With HSE06, we obtain for Ag2CdPbO4 (I-42m, No. 121) a theoretical energy gap of 0.0 eV.

With LDA, we obtain for ordered Cs0.5Rb0.5LiSnS2 (Cm, No. 8) a theoretical energy gap of 1.1 eV.